Computed values

crystal	system	functional	remark	stable charge state across the a-InGa3Zn2O8 band gap [e]
H interstitial near the amorphous HfO2/amorphous InGa3Zn2O8 interface	0.9 Å inside a-InGa3Zn2O8 from interface 2, coordinated by 1 O (q = +1) or by 1 Hf and 2 Zn (q = -1)	HISS	one site in one model; shallow levels aren't counted	1